First-principles data

At the HSE level, a gallium–aluminum defect pair (Ga<sub>Si</sub>–Al<sub>Si</sub>) in diamond cubic Si (charge -1, spin 1/2, about C3v symmetry, nucleus: Si with 4 Si at 2.35 to 2.36 Å, 5.83 Å from the atom with the most spin, mean of 3 alike) shows an integrated spin magnetization in the atom's Voronoi volume of 0.013 electrons, an integrated s spin density inside the atomic PAW sphere of 0.001 electrons and a N<sub>p</sub>↑ − N<sub>p</sub>↓ in the atom's PAW sphere of 0.005 electrons. At the r²SCAN+rVV10 level, a shorted PbTiO<sub>3</sub>-based FeCAP (P4mm phase, (001) orientation) with V(001) electrodes (16 cation planes thick, ending in TiO2 below and PbO above, bcc V strained to fit the film, abrupt single-domain model, polarized away from the top interface, planes counted from the interface that the polarization points away from) (remark: not checked against measurements; the electrode is strained by up to 7.9%) shows a layer-resolved out-of-plane cation–anion polar shift (cation layer 13) of 0.36 Å, a layer-resolved out-of-plane cation–anion polar shift (cation layer 14) of 0.24 Å, a layer-resolved out-of-plane cation–anion polar shift (cation layer 15) of 0.30 Å and a layer-resolved out-of-plane cation–anion polar shift (cation layer 16) of 0.10 Å. At the harmonic transition-state theory on optB88-vdW//rev-vdW-DF2 level, ring-opening reaction of cyclo[C(C)CHCHCHCH]* to adsorbed CHCHCHCHCC over Mo(110) (remark: the same calculation in rev-vdW-DF2 missed its lab check on barriers) shows a log10 of the forward rate constant in s⁻¹ at 200 °C of 9.0, a log10 of the forward rate constant in s⁻¹ at 300 °C of 9.7, a log10 of the forward rate constant in s⁻¹ at 400 °C of 10.2 and a log10(k_−1/s⁻¹), reverse step, T = 300 °C of 4.7. According to PBEsol on HSE06 geometries, a vacancy of Al next to interstitial H in wurtzite AlN (space group P63mc) (charge -1, spin 1/2, about Cs symmetry) has a summed spin population Σρ(Al) of 0.03 electrons, a summed spin population Σρ(H) of 0.01 electrons and a summed spin population Σρ(N) of 0.97 electrons. At the GGA-PBEsol level, Si substituting for Co at the coincidence interface of B20 CoSi(001) with Ta-terminated WC-type TaN(0001) (Γ = 1/1.54 nm⁻² (antisite atoms), 8:21 surface-cell registry, azimuthal rotation 0°, TaN strained -0.5% and -1.5%) (remark: the same calculation in r2SCAN missed its lab check; an idealized interface, with no sites tried inside the TaN; the interface was relaxed in a higher electronic state; the conductor would break within itself first) shows a Rice–Wang ΔW<sub>sep</sub> per antisite atom (TaN fracture surface, < 0 embrittling) of -0.62 eV. According to HSEsol, Zn on In's site in InGaZnO4 (space group P2/m) (with its cations ordered, in its lowest form at each charge) (remark: not checked against measurements) has a ΔV<sub>rel</sub> (q = +1, E<sub>F</sub> = E<sub>V</sub>) of -2.9 Å^3 and a charge-state +1 relaxation volume, Fermi level pinned to the conduction band edge of 0.7 Å^3. According to LAK on r²SCAN geometries, a Zn atom (neighbours O at 1.93, 1.95, 2.00 and 2.09 Å; nearest metal Zn at 2.91 Å; 2.7 Å from the defect) at interstitial H (charge 0; as H on metal; nearest metals Zn at 1.6 Å, Zn at 1.7 Å, Ga at 2.6 Å, Zn at 2.7 Å and Zn at 2.9 Å) in amorphous Ga-Zn mixed oxide with a molar Ga-to-Zn ratio of 1:2 (remark: a learned potential made the glass; the structure isn't a minimum in HSE06; this form is never the stable one in HSE06) has a local s spin magnetization inside the PAW sphere of -0.004 electrons, a n<sub>p</sub>↑ − n<sub>p</sub>↓ within the atomic PAW sphere of -0.003 electrons and a local d spin magnetization in the PAW sphere of 0.010 electrons. According to PBEsol ΔSCF on r²SCAN+rVV10 geometries, a C atom (bonded to 3 H and Al; one of 2 alike) of intact adsorbed AlMe2(OiPr) on amorphous SiO<sub>2</sub> bearing 4.1 silicon-bound CH<sub>3</sub> groups per square nanometer (θ = 0.69 nm⁻²) (remark: not checked against measurements; one small patch, and a learned potential made the glass) has a ΔE<sub>B</sub>(C 1s) relative to gaseous Me2AlOiPr (reference C bound to 3 H and Al) of -1.58 eV. At the harmonic transition-state theory on rev-vdW-DF2 level, SiN_ads → N_ads + Si_ads on CoAl(110), Al/Co-terminated (remark: this method missed its lab check on barriers) shows a log10 of the forward rate constant in s⁻¹ at 200 °C of 4.9, a log10 of the forward rate constant in s⁻¹ at 300 °C of 6.3, a log10 of the forward rate constant in s⁻¹ at 400 °C of 7.2 and a log10 of the backward rate constant in site⁻¹ s⁻¹ at 300 °C and unit coverages of 5.2. At the GGA-PBEsol level, P21/c HfO<sub>2</sub> (epitaxial constraint: polar phase (001), biaxial strain -2%, orientation chosen by lowest energy for this phase) (remark: not checked against measurements) shows a relative energy with respect to the ferroelectric Pca2_1 film of -51.6 meV per formula unit. At the HSE06 + Boltzmann transport with a constant mean free path level, La<sub>3</sub>MgBi<sub>5</sub> (space group P6<sub>3</sub>/mcm) (at the r2SCAN equilibrium geometry) (remark: the same calculation in r2SCAN missed its lab check; without dispersion, so weakly bound layers or chains may lie too far apart) shows an apparent Hall density at T = 295 K based on the magnitude of the average R<sub>H</sub> of 1.24 ×10²² cm⁻³ and a 295 K Hall mobility per nm of MFP of 1.63 cm²/Vs. At the PBE0-D3(BJ)//ωB97X-D3(BJ) level, gaseous (CF3)2CO (name: hexafluoroacetone) (remark: not checked against measurements) shows a vertical electron affinity (VEA) of 0.67 eV and a vertical detachment energy of the anion of 2.27 eV. At the r²SCAN+rVV10 level, a neutral In atom on Ge's site in clean Ge(001)-2×1 (1.28 nm² cell) shows an average distance from the indium atom in the uppermost atomic layer to the host atoms bonded to it of 2.68 Å, a bond length averaged over all bonds from a second-atomic-layer In atom to the host lattice of 2.67 Å, a mean length of the In atom's bonds to the host (in the third atomic layer (between the dimer rows)) of 2.61 Å, a mean length of the In atom's bonds to the host (in the fourth atomic layer (between the dimer rows)) of 2.59 Å, a mean length of the In atom's bonds to the host (in the fourth atomic layer (under a dimer row)) of 2.59 Å and an average In–host bond length for In in the sixth atomic layer of 2.57 Å. According to PBEsol ΔSCF on r²SCAN geometries, a germanium-for-magnesium substitution in rock salt MgO (charge +2, atom: Mg with 6 O at 2.05 to 2.33 Å, 4.3 Å from the defect) (remark: such values missed their lab check, which had only other elements; the frozen core may make Mg's shifts 10 to 20% too large) has a Mg 2p XPS chemical shift relative to the defect-free host of 0.81 eV. At the ωB97M-V//ωB97X-D3(BJ) level, the gas-phase dissociation VCl3(SMe)⁻ → VCl2(SMe)⁻ + Cl (remark: not checked against measurements; far from the other functionals) shows a dissociation energy at 0 K of 4.18 eV. At the rev-vdW-DF2 level, CH3Cl adsorbed on Si-terminated TiSi(210) (axes b < c < a) shows a shortest Cl-Ti distance (adsorbate Cl, surface Ti) of 2.56 Å, a longest C-H bond length in the adsorbate of 1.10 Å and a r(C–Cl) within the adsorbate of 1.82 Å. At the r²SCAN+rVV10 level, the etch reaction ZnO(s) + 2 HCl(g) + DME(g) → ZnCl2(DME)(g) + H2O(g) (DME = 1,2-dimethoxyethane) of bulk ZnO (space group P63mc) shows an energy of the overall reaction per atom removed of -1.08 eV. According to HSE06 on r²SCAN geometries, an O atom (bonded to 1 Ga and 2 Zn; to 1 Ga and 3 Zn without the defect; 3.21 Å from the defect) at an O vacancy holding one H (charge -1; as H on metal; the missing O was bonded to 4 Zn; nearest metals Zn at 1.9 Å, Zn at 2.1 Å, Zn at 2.1 Å, Zn at 2.8 Å and Zn at 3.0 Å) in amorphous In-Ga-Zn oxide (In:Ga:Zn = 1:1:4) (remark: such values missed their lab check; a learned potential made the glass; it may ionize in a larger cell; metals trap two of the electrons, and in HSE06 such forms are almost never as stable as charge +1) has a C_Q(¹⁷O) of 4.28 MHz. At the r²SCAN+rVV10 level, the reaction Hf(NMe2)4 → HfC8H24N4(H2)* (in which the surface's O-H bond parts, with what it took from the surface in brackets; Hf(NMe2)4 = tetrakis(dimethylamido)hafnium) at a full inhibitor layer of (dimethylamino)trimethylsilane (bound by SiMe3(NMe2) + H* → SiC3H9* + C2H7N; 2.7 per nm²) on OH-terminated a-WO<sub>3</sub> (4.1 OH/nm²) as a model for tungsten native oxide (surface cell area 1.46 nm²) (remark: not checked against measurements; a higher saddle may lie on the way; from a constrained structure, not a true saddle; one patch of a glass that a learned potential made) shows a ΔE‡ relative to the separated reactants of 2.04 eV and an activation barrier from the adsorbed state of 2.71 eV. At the optB88-vdW//rev-vdW-DF2 level, Ni(tmeda)(C2H4)Cl adsorbed on Al/Ni-terminated NiAl(110) (tmeda: tetramethylethylenediamine) (remark: the same calculation in rev-vdW-DF2 missed its lab check; a bond is so stretched that an adsorbate may be little more than its pieces; some starts fell apart, so it may be short-lived) shows a reaction energy of formation from solid nickel and the gases CH<sub>4</sub>, NH<sub>3</sub>, HCl and H<sub>2</sub> of 5.46 eV. At the r²SCAN level, LaNi2Si (space group R-3m) (remark: not checked against measurements) shows a specific Sharvin conductance, (0001) plane of 0.366 ×10¹⁵ S/m², a specific Sharvin conductance, (10-10) plane of 0.737 ×10¹⁵ S/m², a specific Sharvin conductance, (11-20) plane of 0.719 ×10¹⁵ S/m², a specific Sharvin conductance, (10-11) plane of 0.736 ×10¹⁵ S/m² and a ⟨G/A⟩ in the ballistic limit, averaged over all plane normals of 0.637 ×10¹⁵ S/m². At the rev-vdW-DF2//r²SCAN+rVV10 level, the etch step (*Ge)3GeBr + HBr(g) → (*Ge)2GeBr2 + *GeH (HBr breaking the Ge-Ge back bond) on Ge(111), with one Br on each top Ge atom (1.25 nm² cell) (remark: r2SCAN+rVV10 missed its lab check on barriers) shows an activation energy from the adsorbed state of 3.11 eV, a saddle-point energy relative to the separated-reactant asymptote of 2.91 eV, an E<sub>a</sub>,rev of 1.07 eV and an overall activation barrier ΔE‡ (largest uphill difference between any state and a subsequent one) of 3.11 eV. According to r²SCAN+rVV10, monoclinic (P21/c) ZrO2 with uncompensated vacancies on 4.69% of the O sites (stress-free, Zr32O61 cell) has an ECN(Zr) of 6.4, an average length of bonds to Zr of 2.139 Å, an ECN(O) of 3.4 and an average length of bonds to O of 2.140 Å. At the PBE0-D3(BJ) on r²SCAN+rVV10 geometries level, one Ne atom in amorphous Si3N4 (at one cell's lowest site, centred 2.35 Å from the nearest atom of the undisturbed glass, closest contact Ne to N 2.45 Å) (remark: not checked against measurements; a learned potential made the glass) shows a dissolution energy (referenced to the free gas, negative if favorable) of 0.67 eV.